First-principles data

crystal  space group  system  functional  remark  result
gas-phase ion-pair formation e⁻ + Rh(EtCp)(C2H4)2 → Rh(C2H4)2⁺ + EtCp⁻ + e⁻  -  -  ωB97M-V//ωB97X-D3(BJ)  not checked against measurements; a ground state's spin is unsure  thermochemical threshold at 0 K 8.64 eV
Au_Pd in a-Pd₇₈Cu₆Si₁₆  -  averaged over sites  r²SCAN  a learned potential made the glass  net Bader charge of Au -0.33 e; QTAIM atomic volume of Au 18.1 Å³; m_Au 0.0 μ_B; separation of the gold atom from its closest neighbor 2.53 Å
process GaHBr(g) + e⁻ → GaH(g) + Br⁺(g) + 2e⁻  -  -  r2SCAN-D4//ωB97X-D3(BJ)  not checked against measurements  thermochemical threshold at 0 K 14.47 eV
the gas-phase ligand exchange MoBr4 + AlH3 → MoHBr3 + AlH2Br  -  -  PW6B95-D3(BJ)//ωB97X-D3(BJ)  not checked against measurements  molar reaction enthalpy Δ_rH at T = 298 K -37.5 kJ mol⁻¹
gaseous GeF4(py)  -  name: tetrafluoro(pyridine)germanium  ωB97M-V//ωB97X-D3(BJ)  not checked against measurements  vertical IP 10.82 eV; adiabatic IP (cation fragments into a weakly bound complex) 9.78 eV; vertical electron affinity 0.56 eV; adiabatic electron affinity 1.32 eV; anion vertical detachment energy 1.89 eV
Cu  Fm3̄m  Fe_Cu at the (111) CTB  r²SCAN  this method missed its lab check; an electronic state is unsure  change in fault energy per 1% of sites, estimated for a dilute random solid solution 1.3 mJ/m²
Al₇BN₈  Cm  point defect O_{N}, chemically ordered alloy, host site 2a with 1 B/3 Al coordination, d_avg = 1.83 Å  r²SCAN  this charge state isn't settled; may be far off, from a poor partition  Q_Bader(O), q = -1 -1.76 e
the reaction Ru(C2H5)Cp(CO)2* + O* → Ru(C2H4)Cp(CO)2* + OH* on Ru(0001) precovered with 5.0 O per nm²  -  1.59 nm² cell  rev-vdW-DF2  this method missed its lab check on clean surfaces' barriers  activation energy relative to the separately adsorbed reactants 1.59 eV
aqueous acid attack by H₃O⁺ on cluster-modeled low-k organosilicate (Si(OSiH₃)₃-CH₃) with hydrolytic Si-C bond rupture  -  3 additional explicit water molecules, 1 M etchant, direct pathway without adduct formation  PBE0-D3(BJ)/SMD//B3LYP-D4  this method missed its lab check; probably too high, as the hydronium must stay beside the bond  Gibbs free energy of the reactant complex relative to the separated reactants at 25 °C 37.8 kJ mol⁻¹; Gibbs energy of the transition state relative to the separated reactants (Si-O forms, Si-C breaks and 3 H transfers, 25 °C) 200.9 kJ/mol; ΔG_PC relative to isolated reactants (T = 25 °C) -37.1 kJ mol⁻¹
surface reaction MoO(NH)(OH)Cl₂(ads) → MoO(NH)Cl₂(ads) + OH(ads) on Mo/N-terminated β-Mo₂N(001)  -  -  RPBE//rev-vdW-DF2  this method puts whole depositions too far uphill  reaction energy with each species adsorbed separately -0.14 eV
SiO₂ glass with six Si atoms per OH group (represented by Si₃₆O₇₅H₆)  -  reaction Si-O + H2 → Si-H + H-O of one molecule with one Si-O bond, one bond chosen for product stability, 1.63 Å long, coordination 4 O at the attacked Si and 2 Si at the leaving O, angle at that O 125°  rev-vdW-DF2 on r2SCAN+rVV10 geometries  not checked against measurements; the glass is a bond-switching model  relative energy ΔE of the reactant complex (free gas + empty glass = 0) 0.25 eV
Zr  P6₃/mmc  substitutional Ti solute on the Zr site at the (0001) deformation fault (I2)  r²SCAN  not checked against measurements  segregation energy at the site closest to the fault plane (negative = bound) -0.008 eV; E_seg at the most stable site near the fault, negative for binding -0.026 eV
SiC  F4̄3m  vacant Si site at the Si-core Lomer edge dislocation, Burgers vector 1/2⟨110⟩, line along ⟨110⟩, glide plane (001), core structure: 5/7 ring, one defect per 12.3 Å of line  HSE06 on r2SCAN geometries  the same calculation in r2SCAN missed its lab check in Si; the crystal between the cell's cores is strongly sheared; a neighbour fills the vacancy at the core or in the bulk  binding energy to the dislocation (positive = attractive) at a Fermi level 0.34 eV above the VBM 2.89 eV; binding energy to the dislocation (positive = attractive) at a Fermi level 2.18 eV above the VBM 3.57 eV
low quartz (SiO₂)  -  (As_{Si} + V_{Si}) complex, charge -3, atom: As with 4 O at 1.61 to 1.75 Å, part of the defect  r2SCAN ΔSCF  such values missed their lab check  As 3d XPS shift due to final-state effects (referenced to arsenic substituting for silicon in the +1 charge state) 0.00 eV
a-InGaZnO (In:Ga:Zn = 1:1:4)  -  Zn atom (bonded to 4 O; 3.95 Å from the defect) at interstitial H (charge -1; as a hydroxyl; nearest metals Zn at 2.5 Å, Zn at 2.5 Å, Zn at 2.5 Å, Zn at 2.6 Å and Zn at 3.1 Å)  r²SCAN  such values missed their lab check; a learned potential made the glass; metals trap two of the electrons, and in HSE06 such forms are almost never as stable as charge +1  QCC C_Q for Zn-67 20.3 MHz; EFG asymmetry parameter η 0.76
CHCCH on the Al-terminated (100) surface of RuAl  -  -  RPBE//rev-vdW-DF2  the same calculation in rev-vdW-DF2 missed its lab check  formation energy with CH₄(g) and H₂(g) as reference states 4.90 eV
cleavage of adsorbed SiF₂I into adsorbed SiFI and one F adatom on the Si-terminated (021) face of TiSi₂ in the C49 structure (lattice constants ordered a < c < b)  -  -  harmonic transition-state theory on optB88-vdW//rev-vdW-DF2  the same calculation in rev-vdW-DF2 missed its lab check on barriers  log10 of the site-normalized backward rate constant in s⁻¹ at unit coverages, 300 °C 6.5
ionizing electron–RuCl₂(CO)₂ collision producing RuCl₂(CO) + CO⁺ + 2e in the gas phase  -  -  PBE0-D3(BJ)//ωB97X-D3(BJ)  not checked against measurements  thermochemical threshold at 0 K 15.66 eV
isolated slab with 6 metal-atom layers built from bulk ferroelectric Pca21 ZrO₂ in the (001) orientation  -  polar direction [001], 1×2 periodicity, adsorbed F⁻ (positive face) and F substituting for lattice O (negative face), each at 1 per 53 Å² cell  LDA on r2SCAN+rVV10 geometries  not checked against measurements; includes the effect of the field from its faces' net charge  surface excess energy per unit area, averaged over the top and bottom surfaces and referenced to the crystal and free HF and H₂O at 0 K 1.489 J/m^2; E − E_ref (ref.: bulk monoclinic P21/c with isolated HF and H₂O at 0 K) 453.5 meV per cation
reaction NiCp(NO)* + H* → Ni(NO)* + CpH* on Ni-terminated δ-Ni2Si(100) (axes b < a < c)  -  -  r2SCAN+rVV10//rev-vdW-DF2  the same calculation in rev-vdW-DF2 missed its lab check; the saddle is only one stage's, and another may be higher; DFT didn't follow the whole path  activation energy relative to the separately adsorbed reactants 0.57 eV
ZrCl₄ on an initially clean, non-crystalline InGaZnO₄ surface  -  associative (non-dissociative) adsorption at 0.86 nm⁻²  RPBE-D3//r2SCAN+rVV10  not checked against measurements; one small patch, and a learned potential made the glass  E_ads (negative for stable adsorption) -2.79 eV
elementary step AlHF₂* → AlHF* + F* at the Al/Ni-terminated (110) surface of NiAl  -  -  optB88-vdW//rev-vdW-DF2  this method puts whole depositions too far uphill  reaction energy with each species adsorbed separately 0.86 eV
wurtzite Ga0.75Sc0.25N with In on 2.08% of the cation sites  -  stress-free, one quasi-random Ga35Sc12InN48 cell  DFT-LDA  the same calculation in r2SCAN+rVV10 missed its lab check  ε∞ (E ⊥ c) 6.08; high-frequency dielectric constant parallel to the c axis 6.26
Mo(110) with 5.4×10¹⁴ Cl/cm² on its terrace  -  etch step *MoO2Cl + *Cl → MoO2Cl2(g) (the Mo is an adatom, and takes Cl from the terrace), 1.12 nm² supercell  rev-vdW-DF2//r2SCAN+rVV10  not checked against measurements  E_des(product) 4.41 eV
a-InGaZnO (In:Ga:Zn = 3:1:2)  -  O atom (of a hydroxyl; neighbours In at 2.32 Å (which has 6 O), In at 2.34 Å (6 O), In at 2.36 Å (6 O); H at 0.972 Å; 0.97 Å from the defect) at interstitial H (charge +1; as a hydroxyl; nearest metals In at 2.6 Å, In at 2.6 Å, In at 2.7 Å, In at 3.1 Å and In at 3.3 Å)  HSE06 on r2SCAN geometries  such values missed their lab check; a learned potential made the glass  electric quadrupole coupling constant C_Q of the O-17 nucleus -5.60 MHz; EFG asymmetry parameter η 0.48
gas-phase release of a singly charged fluorine cation from MoF₃Cl⁺ to form MoF₂Cl  -  -  ωB97M-V//ωB97X-D3(BJ)  not checked against measurements  0 K dissociation energy 12.56 eV
gas-phase ion-pair formation e⁻ + RhCp(CO)(N2) → RhCp(CO)⁻ + N2⁺ + e⁻  -  -  PBE0-D3(BJ)//ωB97X-D3(BJ)  not checked against measurements  thermochemical threshold at 0 K 15.38 eV
ionizing electron–PtCl₂(CO) collision producing PtCl₂ + CO⁺ + 2e in the gas phase  -  -  ωB97M-V//ωB97X-D3(BJ)  not checked against measurements  thermochemical threshold at 0 K 15.71 eV
Si dangling bond (backed by two Si and one O) near the interface of SiO2 on Si(001) (model 3)  -  0.7 Å into the Si from interface 2, total charge +1, reaction: Si-H + H on an anion → bare Si + H2  HISS  one path at one site in one model; the H2 is bound to the site; the same calculation in HSE06 missed its lab check  initial state (IS) energy with the noninteracting neutral dangling bond, H₂ gas molecule and Si valence-band-edge hole as the reference -0.46 eV; transition-state energy E_TS referenced to an isolated neutral DB, H₂(g) and a hole at the silicon valence band edge -0.19 eV; relative energy of the final state (zero = isolated neutral dangling bond + H₂ gas + hole at E_V of Si) -0.27 eV
CaNi2As2  I4/mmm  r2SCAN structure  r²SCAN  -  average carrier speed at the Fermi level 5.72 ×10⁵ m/s
vapor-phase SiCl₂(C₂H₄) splitting into neutral SiCl₂ and C₂H₄ fragments  -  -  ωB97M-V//ωB97X-D3(BJ)  not checked against measurements  bond dissociation energy at 0 K 0.89 eV
Si₂ON₂  Cmc2₁  point defect Taᵢ  r2SCAN with HSE06 band edges  a lower state may be missing; spin-orbit coupling matters here, and is left out; less sure for a partly filled d or f shell; a charge may not be stable; an unsure finite-size correction; the carriers may be the host's own; the host's gap may be too narrow  (+4/+3) CTL above the VBM 0.27 eV; (+4/+3) CTL below the CBM 6.35 eV